Computed values

formula & space group & method & E_form [eV/atom] \\
\hline
Li3BaYCd2Sb4 & P3m1 & DFT (r2SCAN) & -0.80 \\
Cs2SnGeTe4 & P21/c & r²SCAN+rVV10 & -0.69 \\
CdZnMo3O8 & P6_3mc, #186 & r²SCAN+U & -1.79 \\
YCdSnSbO7 & Imma, #74 & DFT (r2SCAN) & -2.22 \\
calcite-type TmBO3 & - & hybrid DFT (HSE06) & -3.27 \\
HfRuSi & P-62m, #189 & DFT (r2SCAN) & -0.98 \\
CuPd2O3 & Cccm, #66 & r²SCAN+rVV10 & -0.71 \\
FeCo3Ga4 & P4/mmm, #123 & DFT (r2SCAN) & -0.14 \\
Y2InThN2 & P6_3/mmc, #194 & DFT (PBEsol) & -1.34 \\
CsAl2I6F & Pa-3 & DFT (r2SCAN) & -1.41 \\
NbAl5 & R32, #155 & DFT (PBEsol) & -0.24 \\
MoReSi2 & P4mm, #99 & DFT (r2SCAN) & -0.36 \\
Mn2PN3 & Cmc2_1, #36 & DFT (r2SCAN) & -0.68 \\
Zr3S4 & Cmmm, #65 & DFT (r2SCAN) & -1.81 \\
ZrMo6O20 & C2 & rev-vdW-DF2 & -2.20 \\
Ac3GeSe2 & Immm, #71 & r²SCAN+rVV10 & -1.86 \\